First-principles data

When the gas-phase reaction SiCl(CH3)3 → SiCl(CH2)(CH3)2 + H is calculated with a collision-limit estimate on CCSD(T)//PBE0-D3(BJ) with Lindemann falloff (remark: not checked against measurements), the log10 of the upper limit to the rate constant in s⁻¹ at 300 °C in 100 Pa of N₂ is -21.1. When an O atom (bonded to 3 In; 3.24 Å from the defect) at interstitial H (charge -1; as H on metal; nearest metals Zn at 1.8 Å, In at 2.0 Å, In at 2.1 Å, Zn at 3.2 Å and In at 3.3 Å) in In-Ga-Zn oxide (amorphous, 10:1:1 metal atomic ratio) is calculated with r2SCAN (remark: not checked against measurements; a learned potential made the glass; usually not the lowest form at this charge; without the cell's charged background, about 0.2 eV higher per unit of positive charge; with the core hole its sign may differ), the initial-state ΔBE(O 1s) vs. the O mean in the defect-free film is -0.43 eV and the O 1s binding energy shift in the initial-state approximation, relative to the same atom without the defect is -0.02 eV. When MoO2Cl2 adsorbed on a full inhibitor layer of bis(dimethylamino)dimethylsilane (bound by SiMe2(NMe2)2 + H* → SiC4H12N* + C2H7N; 3.1 per nm²) on amorphous Ta₂O₅ surface with an OH density of 4.7 nm⁻² (1.27 nm² cell) is calculated with HSE06-D3(BJ)//r2SCAN+rVV10 (remark: not checked against measurements; one patch of a glass that a learned potential made; the slab has a lower form), the molecular E_ads, negative for exothermic adsorption is -0.92 eV. When polar orthorhombic (Pca21) HfO2 with Er on 12.5% of the cation sites and compensating vacancies on 3.12% of the O sites (stress-free, one quasi-random Hf28Er4O62 cell, uniform polarization reversal through the tetragonal structure) is calculated with PBEsol (remark: the same calculation in r2SCAN+rVV10 missed its lab check; real films switch at far lower fields), the intrinsic Ec from the steepest slope of the path (forward) is 9.1 MV/cm and the intrinsic Ec from the steepest slope of the path (backward) is 3.0 MV/cm.